Compound & Symmetry & System & Method & Remark & Result & lab value \\
\hline
ZnAlPS & - & thin film exposing the (11-20) face, about 13 Å thick (on the ordered crystal's own axes), with N for the outermost P & DFT-PBEsol & - & calculated smallest direct gap 1.708 eV & - \\
HfSn2S2Se4 & C2/m, No. 12 & - & HSE06+D3 & - & calculated smallest direct gap 1.480 eV & - \\
MgCd4Te5(11-20) surface & R3m, No. 160 & 9.2 Å film & PBEsol+D3 & - & ionization energy 5.37 eV & - \\
Hf2TiSnS8 & C2/m, No. 12 & free-standing 2D crystal, 1 layer & rVV10 & - & ionization energy 6.52 eV & - \\
LiAuBr2 & R-3m, No. 166 & - & hybrid DFT (HSE06) & - & hole mass (harmonic mean over directions) 1.145 m_e & - \\
Y2O2BrI & P4mm, No. 99 & - & DFT (LDA) & - & volume 20.6 Å³/atom & - \\
La4SbP2Se & P2/m, No. 10 & neutral antisite phosphorus on the antimony sublattice, 32-atom cell, from the pure elements & SevenNet-0 (machine-learned potential) & - & formation energy -0.63 eV & - \\
Pb3Cd3S5Se & P1, No. 1 & neutral selenium interstitial, 24-atom cell, from the pure elements & r2SCAN+SOC & doubtful: it includes the strain energy of another functional's geometry & formation energy 1.57 eV & - \\
RbCaF3 & P4/mbm & - & DFT-PBEsol & - & elastic constant C33 114.3 GPa; elastic constant C44 22.00 GPa; Poisson's ratio (Hill average) 0.274; longitudinal speed of sound in a polycrystal 4.963 km/s; transverse speed of sound in a polycrystal 2.771 km/s; elastic Debye temperature 355.0 K & RbCaF3 (cubic perovskite, Pm-3m): longitudinal speed of sound 5.028 km/s (298 K, isotropic Hill average of measured single-crystal elastic constants, ultrasonic pulse), transverse speed of sound 2.821 km/s (298 K, isotropic Hill average of measured single-crystal elastic constants, ultrasonic pulse); RbCaF3 (perovskite (cubic), Pm-3m): Debye temperature 358.7 K (298 K, from elastic constants, from room-temperature elastic constants, Hill average, ultrasonic pulse); RbCaF3 (perovskite, Pm-3m): Poisson's ratio 0.27 (298 K, Hill average of measured single-crystal constants, ultrasonic pulse) \\
CoAu2AgIn & P3m1 & - & DFT-PBEsol & - & elastic constant C13 80.15 GPa; elastic constant C33 192.3 GPa; elastic constant C44 28.32 GPa; largest spin moment on one atom 1.309 μB; Poisson's ratio (Hill average) 0.409; longitudinal speed of sound in a polycrystal 3.474 km/s & - \\
H2MnOCl2 & Pnma & N substituting for O, 1 in 8 & DFT (r2SCAN) & - & net spin moment of the cell 39 μB; largest spin moment on one atom 4.362 μB & - \\
Fe5Co3 & P4/mmm, No. 123 & neutral cobalt vacancy (site 1 of 2), 32-atom cell, Fe-rich & DFT (r2SCAN) & - & formation energy 1.79 eV & - \\
TaNb2VC2 & P3m1, No. 156 & - & DFT-PBEsol & without LO-TO splitting & highest zone-center phonon frequency 663 cm-1 & - \\
Ba3YSb3 & C2/c & Ca substituting for Ba (4-fold site), 1 in 12 & DFT (r2SCAN) & - & substitution energy 0.41 eV & - \\
Ti4WCo3 & P4/mmm, No. 123 & - & DFT-PBEsol & - & volume 13.4 Å³/atom & - \\
Mg5Y & P4/mmm, No. 123 & - & hybrid DFT (HSE06) & doubtful & density of states within about 0.2 eV of the Fermi level 0.370 states/eV per atom & - \\
Zr2TiS4Se2 & Cm & - & r2SCAN+D3(BJ) & - & formation energy -1.67 eV/atom & - \\
Ta7Nb(100) surface & I4/mmm, No. 139 & 4.6 Å film & MACE-MPA-0 (machine-learned potential) & - & surface energy 2.20 J/m2 & - \\
HfNi2Si2 & I4/mmm & Au substituting for Hf, 1 in 5 & hybrid DFT (HSE06) & - & substitution energy 4.02 eV & - \\
HfGe2SiO8 & Immm, No. 71 & - & DFT-PBEsol & - & density 6.750 g/cm³; mean distance to the nearest neighbour 1.853 Å; lattice constant a 5.872 Å; lattice constant b 6.237 Å; lattice constant c 6.446 Å; mean distance from Ge to its 6 nearest neighbours 1.914 Å & - \\
Cr3Ni5 & Cmmm, No. 65 & substitutional gold on the nickel site (site 1 of 3), 1 in 20 & DFT-PBEsol & doubtful & lattice constant a 7.007 Å; lattice constant b 7.237 Å; lattice constant c 3.473 Å; mean distance from the doped site to its 12 nearest neighbours 2.576 Å; change in volume per atom 2.310 % & - \\
Ga2AlAsTe2S & Cm & - & rSCAN & - & calculated band gap 1.62 eV & - \\
HfZr2Ti2N5(010) surface & Immm, No. 71 & 8.9 Å film & hybrid DFT (HSE06) & doubtful: it includes the strain energy of another functional's geometry & surface energy 1.51 J/m2 & - \\
InGeTe2 & R-3m & - & DFT-PBEsol & - & formation energy -0.18 eV/atom & - \\